Simulation summary

* TaNbP2 (Pmm2): MACE-MPA-0 (machine-learned potential) bulk modulus B_0 190 GPa